{"formula": "tellurium-doped R3m InGaZnO₄ with a dopant concentration of 1.4×10²¹ cm⁻³ (11.1% of the gallium sites)", "case": "crystal with Ga and Zn in separate layers, periodic array of neutral dopants, at the undoped r2SCAN lattice, site symmetry m", "xc": "r2SCAN", "remark": "not checked against measurements; the cell's shape limits the site symmetry; another form is close in energy, and other methods may prefer it", "average Te nearest-neighbor distance [angstrom]": 2.168, "shortest Te nearest-neighbor distance [angstrom]": 2.078, "maximum nearest-neighbor (NN) distance d_max of Te [angstrom]": 2.449, "displacement of the Te atom from its ideal lattice site [angstrom]": 0.41, "mean nearest-neighbour distance at the substitution site in the pristine host [angstrom]": 1.932}